HSE06 gives BiMgF5 [No. 14] a calculated minimum direct band gap of 6.50 eV, a calculated band gap in the presence of spin-orbit coupling of 5.88 eV and a calculated smallest same-k valence-to-conduction gap with SOC of 5.97 eV.
HSE06 predicts that CsCuCdCl6 [No. 149] has a calculated minimum direct band gap of 1.85 eV.
HSE06 gives Ni15Ti4O24 [No. 164] a calculated minimum direct band gap of 2.86 eV.
r2SCAN+U predicts that Na2Ni3F8 [No. 12] has a calculated minimum direct band gap of 5.09 eV.